DFT results

compound, system, functional, remark, result
solid Sr(C14H23)2(thf) (C14H23 has SMILES CC(C)c1cc(C(C)C)c(C(C)C)[cH-]1), "molecular crystal, space group C2/c, 2 formula units per primitive cell", PBE0-D4//rev-vdW-DF2, the same calculation in rev-vdW-DF2 missed its lab check on differences between like compounds, vibrationless sublimation energy Δ_subE at 0 K 150.8 kJ mol⁻¹; ΔH_sub(298 K) estimated as ΔE_static − 2RT 145.9 kJ mol⁻¹; D4 dispersion contribution to the static sublimation energy 163.1 kJ mol⁻¹
Mn(SiCl3)(CO)5 (solid), P21/c molecular crystal with 8 formula units in the primitive unit cell, r²SCAN+rVV10//rev-vdW-DF2, the same calculation in rev-vdW-DF2 missed its lab check on differences between like compounds, vibrationless sublimation energy Δ_subE at 0 K 97.3 kJ mol⁻¹; solid-to-gas enthalpy change at 298 K 91.3 kJ mol⁻¹
solid Zn(C10H20N3S2)2 (C10H20N3S2 has SMILES CCN(CC)C(=S)N=C([S-])N(CC)CC), P21/c molecular crystal with 4 formula units in the primitive unit cell, rev-vdW-DF2, this method missed its lab check on differences between like compounds; this functional's sublimation energies depend on the pseudopotentials, vibrationless sublimation energy Δ_subE at 0 K 203.8 kJ mol⁻¹; ΔH_sub(298 K) estimated as ΔE_static − 2RT 198.9 kJ mol⁻¹; ΔE (crystal → unrelaxed gas-phase molecules) 221.6 kJ mol⁻¹; conformational energy change from the in-crystal to the relaxed gas-phase geometry -17.8 kJ mol⁻¹
solid-to-gas conversion of 1/3 Os3(CO)12 into OsC4O4, P21/c molecular crystal with 4 formula units in the primitive unit cell, r²SCAN-D4//rev-vdW-DF2, the same calculation in rev-vdW-DF2 missed its lab check on differences between like compounds, vibrationless sublimation energy Δ_subE at 0 K 196.3 kJ mol⁻¹; solid-to-gas enthalpy change at 298 K 190.1 kJ mol⁻¹
solid Zr(C11H19O4)2(NEt2)2 (C11H19O4 has SMILES CC(C)(C)OC(=O)C=C([O-])OC(C)(C)C), "molecular crystal, P-1, Z = 4 per primitive cell, hypothetical packing taken from the Hf analogue, ordered model of a disordered structure", r²SCAN-D4//rev-vdW-DF2, the same calculation in rev-vdW-DF2 missed its lab check on differences between like compounds, vibrationless sublimation energy Δ_subE at 0 K 147.8 kJ mol⁻¹; ΔH_sub(298 K) estimated as ΔE_static − 2RT 142.8 kJ mol⁻¹; D4 dispersion contribution to the static sublimation energy 103.4 kJ mol⁻¹
solid Ni(C13H15)2 (C13H15 has SMILES CC(C)(C)[c-]1ccc2ccccc21), P-1 molecular crystal with 2 formula units in the primitive unit cell, PBE0-D4//rev-vdW-DF2, "the same calculation in rev-vdW-DF2 missed its lab check on differences between like compounds; the crystal's structure is less sure, from a coarse mesh", vibrationless sublimation energy Δ_subE at 0 K 123.4 kJ mol⁻¹; ΔH_sub(298 K) estimated as ΔE_static − 2RT 118.4 kJ mol⁻¹; D4 dispersion contribution to the static sublimation energy 146.3 kJ mol⁻¹
solid CH3BCl5NSi (SMILES CN(B(Cl)Cl)[Si](Cl)(Cl)Cl), P21/m molecular crystal with 2 formula units in the primitive unit cell, r²SCAN-D4//rev-vdW-DF2, the same calculation in rev-vdW-DF2 missed its lab check on differences between like compounds, vibrationless sublimation energy Δ_subE at 0 K 72.4 kJ mol⁻¹; solid-to-gas enthalpy change at 298 K 67.6 kJ mol⁻¹; D4 dispersion contribution to the static sublimation energy 45.6 kJ mol⁻¹
SnBr4 (solid), P21/c molecular crystal with 4 formula units in the primitive unit cell, PBE0-D4//rev-vdW-DF2, the same calculation in rev-vdW-DF2 missed its lab check on differences between like compounds, vibrationless sublimation energy Δ_subE at 0 K 75.0 kJ mol⁻¹; solid-to-gas enthalpy change at 298 K 70.0 kJ mol⁻¹; D4 dispersion contribution to the static sublimation energy 84.2 kJ mol⁻¹
solid C9H27PSi3 (SMILES C[Si](C)(C)P([Si](C)(C)C)[Si](C)(C)C), P21/c molecular crystal with 4 formula units in the primitive unit cell, rev-vdW-DF2, this method missed its lab check on differences between like compounds; this functional's sublimation energies depend on the pseudopotentials, vibrationless sublimation energy Δ_subE at 0 K 96.2 kJ mol⁻¹; solid-to-gas enthalpy change at 298 K 92.6 kJ mol⁻¹; ΔE (crystal → unrelaxed gas-phase molecules) 98.2 kJ mol⁻¹; conformational energy change from the in-crystal to the relaxed gas-phase geometry -2.0 kJ mol⁻¹
solid Ca(C9H10BN6)2 (C9H10BN6 has SMILES c1cnn([BH-](n2cccn2)n2cccn2)c1), "molecular solid, space group: P21/c, formula units per primitive cell: 4, packing: hypothetical, from the Sr analog", r²SCAN+rVV10//rev-vdW-DF2, the same calculation in rev-vdW-DF2 missed its lab check on differences between like compounds, vibrationless sublimation energy Δ_subE at 0 K 167.2 kJ mol⁻¹; ΔH_sub(298 K) estimated as ΔE_static − 2RT 162.2 kJ mol⁻¹
sublimation 1/2 Ti2(C6H12O2)2(dmae)4(s) → TiC14H32N2O4(g) (C6H12O2 has SMILES CC(C)([O-])C(C)(C)[O-]), "molecular crystal, space group P-1, Z = 1 in the primitive cell", r²SCAN-D4//rev-vdW-DF2, the same calculation in rev-vdW-DF2 missed its lab check on differences between like compounds, vibrationless sublimation energy Δ_subE at 0 K 106.3 kJ mol⁻¹; ΔH_sub(298 K) estimated as ΔE_static − 2RT 101.3 kJ mol⁻¹
sublimation Al2(NMe2)4(Me)2(s) → Al2(NMe2)4(Me)2(g), "molecular crystal, P21/c, Z = 4 per primitive cell, hypothetical packing taken from the Ga analogue, ordered model of a disordered structure", PBE0-D4//rev-vdW-DF2, the same calculation in rev-vdW-DF2 missed its lab check on differences between like compounds, vibrationless sublimation energy Δ_subE at 0 K 89.0 kJ mol⁻¹; ΔH_sub(298 K) estimated as ΔE_static − 2RT 84.1 kJ mol⁻¹; D4 dispersion contribution to the static sublimation energy 101.3 kJ mol⁻¹